Q: What does DFT-LDA give for a (11-20)-oriented surface of CsYSnCl6 (P312, trigonal) (10.8 Å thick film)?
A: The electron affinity is 3.0 eV.

Q: What does vdW-DF-cx give for a (100)-oriented surface of Cu2InAlSe4 (I-42m, tetragonal) (14.2 Å thick film)?
A: The electron affinity is 4.3 eV.

Q: What does r²SCAN+D3(BJ) give for a (100)-oriented surface of Sr3SiCl2 (Immm, orthorhombic) (12.2 Å thick film)?
A: The electron affinity is 2.0 eV.

Task: estimate the r²SCAN+D3(BJ) result for a two-dimensional (2D) nanosheet of Sb3AsS6 (Pmc2_1, orthorhombic) (2-layer stack) (remark: doubtful).
Answer: electron affinity 4.6 eV

Task: estimate the r²SCAN result for a two-dimensional (2D) nanosheet of PdTeO3 (P2_1/m, monoclinic) (2-layer stack).
Answer: electron affinity 3.5 eV

Task: estimate the MS1 result for a (11-20)-oriented surface of BeZnS2 (Cm, monoclinic) (7.2 Å thick film).
Answer: electron affinity 2.7 eV

Q: What does GGA-PBEsol give for the (010) surface of Ga3AlBAs5 (Cm) (3.9 Å film)?
A: The electron affinity is 3.9 eV.

Q: What does r²SCAN+D3(BJ)+SOC give for a (100)-oriented surface of Ba2CdB2O6 (C2/m, monoclinic) (4.2 Å thick film)?
A: The electron affinity is 1.3 eV.

Task: estimate the GGA-PBEsol result for the (001) surface of Cs2MoO2S2 (C2/c) (4.4 Å film).
Answer: electron affinity 2.7 eV

Q: What does DFT-LDA give for a (010)-oriented surface of Bi2InS4Cl (C2/m, monoclinic) (9.7 Å thick film)?
A: The electron affinity is 4.4 eV.

Q: What does r²SCAN give for the (11-20) surface of TaWN2 (P3m1) (7.5 Å film)?
A: The electron affinity is 3.8 eV.

Task: estimate the HSE result for a (001)-oriented surface of Y2Sc5N7 (C2/m, monoclinic) (14.3 Å thick film).
Answer: electron affinity 3.2 eV

Task: estimate the TASK result for the (110) surface of MgHgSe2 (I-42d) (10.6 Å film).
Answer: electron affinity 3.6 eV

Task: estimate the GGA-PBEsol result for a (001)-oriented surface of LaVO4 (lanthanum orthovanadate) (I4_1/a, tetragonal) (5.9 Å thick film).
Answer: electron affinity 3.5 eV

Q: What does DFT-LDA give for a Cl dopant on a Se site in a sheet of TeSe2 (1 out of 24) (remark: doubtful)?
A: The electron affinity is 4.8 eV.

Q: What does GGA-PBEsol give for a (100) thin film of TlHBr2 (about 7 Å thick, orientation given in the ordered crystal's axes, with chlorine in place of the outermost bromine)?
A: The electron affinity is 3.3 eV.

Q: What does WC give for a (11-20)-oriented surface of LaPbSbO6 (P312, trigonal) (8.2 Å thick film)?
A: The electron affinity is 5.1 eV.

Task: estimate the GGA-PBEsol result for a (11-20)-oriented surface of Tl2MnSnCl6 (R-3, rhombohedral) (3.7 Å thick film) (remark: not the ground state).
Answer: electron affinity 4.1 eV

Q: What does GGA-PBEsol give for the (10-10) surface of NaN3 (R-3m) (10.5 Å film)?
A: The electron affinity is 2.4 eV.

Q: What does GAM give for the (111) surface of Cs2PoI6 (Fm-3m) (20.3 Å film)?
A: The electron affinity is 4.1 eV.

Q: What does HSE give for the (11-20) surface of K2SiH6 (P-3m1) (5.3 Å film)?
A: The electron affinity is 1.8 eV.

Q: What does HISS give for the (010) surface of Sr2PbSnO6 (P21/c) (11.8 Å film)?
A: The electron affinity is 4.8 eV.

Task: estimate the r²SCAN result for a (11-20)-oriented surface of Y2LuScO6 (P-6m2, hexagonal) (5.4 Å thick film).
Answer: electron affinity 1.5 eV

Task: estimate the PBEsol+D3(BJ) result for a (100)-oriented surface of NaAgIn2Te4 (I-42m, tetragonal) (16.0 Å thick film).
Answer: electron affinity 4.4 eV